Computed values

[r2SCAN meta-GGA] Sn₃As₂ (P3̄m1): atomic volume = 31.0 Å³ per atom
[r2SCAN meta-GGA] ScTi₃Se₈ (P3̄m1): ρ = 4.89 g/cm3, decomposition energy (negative if stable) = 46 meV/atom, atomisation energy per atom = 4.53 eV atom⁻¹, DOS at EF = 0.24 per eV per atom
[r2SCAN+rVV10] HfTeSe (P3m1): atomic volume = 28.1 Å³ per atom
[HSE06 hybrid DFT] Cs₂NaLaP₂ (P2₁/m): theoretical Eg (direct) = 2.00 eV
[r2SCAN+rVV10] Rb₂Ni₂MnSe₄ (Fmmm): total magnetic moment per atom = 0.00 μB per atom
[r2SCAN meta-GGA] Sr2MnMoO6 (I4/mmm): ρ = 5.61 g/cm3, decomposition energy (negative if stable) = 15 meV/atom, atomisation energy per atom = 5.61 eV atom⁻¹, DOS at EF = 0.22 per eV per atom; vs lab value: Sr2MnMoO6 ((NH4)3FeF6 type, Fm-3m): density 5.516 g/cm³ (X-ray density)
[HSE06 hybrid DFT] Ca₂PtO₄ (Pbam): theoretical band gap Eg = 2.81 eV
[r2SCAN meta-GGA] GdVRu₄Si₃ (P4/nmm): ρ = 8.59 g/cm3, decomposition energy (negative if stable) = -30 meV/atom, atomisation energy per atom = 6.16 eV atom⁻¹, DOS at EF = 0.18 per eV per atom